Computed values

| crystal | symmetry | system | functional | remark | result |
|---|---|---|---|---|---|
| MgZn4S4Te | R3m | (11-20) facet, 3.9-Å-thick slab | HSE | - | E_surf 0.28 J m⁻² |
| Sc2AgGa2 | C2/m | - | r²SCAN+rVV10 | - | DOS near EF (about ±0.4 eV) 0.576 states/eV per atom |
| YNbSn | P4/nmm | (100) surface, 10.4 Å film | HSE | - | computed electronic band gap 0.00 eV |
| Au2ClF3 | C2 | - | rVV10 | - | bulk modulus B 37 GPa |
| SrLaAgSTe2 | Cmcm | - | GGA-PBEsol | - | polycrystalline shear wave velocity 2.087 km/s; Debye temperature from elastic constants 226.9 K |
| CaLaAuCu | F-43m | Ca-site Eu, sublattice concentration 1/8 | GGA-PBEsol | - | DOS near EF (about ±0.4 eV) 0.794 states/eV per atom; spin polarization near EF 16.06 %; total spin magnetic moment of the cell 7.029 μ_B; maximum spin magnetic moment on a single atom 6.775 μ_B |
| Sc6Ru5Ge | Immm | - | GGA-PBEsol | - | Debye temperature from elastic constants 397.4 K |
| Ca5Mg4Y | P4/mmm | (110) facet, 8.2-Å-thick slab | GGA-PBEsol | doubtful | DOS near EF (about ±0.2 eV) 1.129 states/eV per atom |
| Ca2LaYAl4Si4 | C2/m | - | BEEF-vdW | doubtful: it includes the strain energy of another functional's geometry | CaLaAl2Si2–CaYAl2Si2 mixing energy (P-3m1 endmembers as reference) 6.135 meV per atom |
| Co2PtNi2Al5 | P4/mmm | - | GGA-PBEsol | - | bulk modulus B 188 GPa |
| BaCaC2O6 | P2_1/m | (010) facet, 10.4-Å-thick slab | GGA-PBEsol | - | computed electronic band gap 4.19 eV |
| AgCu2Al | Pmmn | (001) facet, 14.0-Å-thick slab | r²SCAN | - | work function Φ 4.35 eV |
| ordered In0.5Ga0.5S | Cm | 2D sheet, 1-layer slab | HSE06+D3 | - | cleaving energy 0.25 J m⁻² |
| SrZn2Sn2 | P2_1/m | (100) facet, 14.0-Å-thick slab | r²SCAN | - | E_surf 0.62 J m⁻² |
| Zn4SSeTe2 | R3m | Se-site Cl (site 2 of 2), sublattice concentration 1/6 | LDA | doubtful: it includes the strain energy of another functional's geometry | substitution energy 0.90 eV |
| NiCu4Al2 | Cm | (010) facet, 8.9-Å-thick slab | r²SCAN | - | work function Φ 4.58 eV |